First-principles data

Q: What does PBEsol (partly with r2SCAN force constants) + T-matrix and Boltzmann transport give for Ir on Al's site in wurtzite AlN [P63mc] (charge -1, 3 unpaired electrons, no free-carrier scattering, 1e20 defects/cm³) (remark: the same calculation in r2SCAN missed its lab check on dopants that give free carriers; the defect's scattering is probably a little low; leaves out scattering by the defect's spin or reorientation)?
A: The lattice thermal conductivity at 300 K (perpendicular to c) is 98.2 W/(m K) and the lattice thermal conductivity at 300 K (along c) is 109 W/(m K).